First-principles data

Formula & Symmetry & Case & Theory & Remark & E$_{surf}$ [J/m^2] \\
\hline
(10$\bar{1}$0)-oriented NiAs-type PtBi surface & P6$_3$/mmc, hexagonal & - & r2SCAN+rVV10 & - & 0.87 \\
Ba$_4$Zn$_4$Ge$_{19}$ (barium zinc germanide) & R3c, rhombohedral & (12$\bar{3}$2) surface & r2SCAN & may be polar & 0.79 \\
LiAlC (lithium aluminum carbide) & Pnma, orthorhombic & (011) surface & r2SCAN+rVV10 & - & 1.24 \\
ZnAl$_3$SnN$_5$ (zinc aluminum tin nitride) & I$\bar{4}$, tetragonal & (310) surface & r2SCAN & may be polar & 2.17 \\
Nb-Co-Os-Sn compound Nb$_2$CoOsSn$_2$ & I$\bar{4}$2d, tetragonal & (101) surface & r2SCAN & - & 1.88 \\
SrNd$_2$Ga$_2$O$_7$ (strontium neodymium gallium oxide) & Cmcm, orthorhombic & (001) surface & r2SCAN & - & 1.41 \\
Mg-Cu-Zn compound Mg$_2$CuZn$_3$ & R$\bar{3}$m, rhombohedral & (12$\bar{3}$2) surface & r2SCAN & - & 1.27 \\
RbAg$_2$NbS$_4$ (rubidium silver niobium sulfide) & I222, orthorhombic & (101) surface & r2SCAN & perhaps lowered by a distortion & 0.18 \\
(0001)-oriented Cs$_2$B$_3$C$_{13}$ surface & P6/mmm, hexagonal & - & r2SCAN & - & 0.33 \\
Na3AsSe3 & P213 & (111) surface & r2SCAN+rVV10 & may be polar & 0.45 \\
Ti$_{13}$Pt$_{19}$N$_6$ (titanium platinum nitride) & Pm$\bar{3}$m, cubic & (210) surface & r2SCAN & - & 2.04 \\
Pd-Au-In compound Pd$_8$Au$_7$In$_3$ & Cmmm, orthorhombic & (911) surface & r2SCAN+rVV10 & - & 1.47 \\